First-principles data

| formula | symmetry | system | functional | volume [Å³/atom] |
|---|---|---|---|---|
| ordered Mg₀.₄Zn₀.₆S | No. 119 | - | PET-OMAD-S (machine-learned potential) | 20.5 |
| InB3N4 | P-43m | at 3 GPa | LAK | 8.2 |
| Ba4CaSc3Sb4 | I-42m | - | vdW-DF3-opt1 | 32.5 |
| TlScLi₂S₂Se₂ | No. 1 | uniaxial strain ∥ [010]: -0.75% | r2SCAN | 25.0 |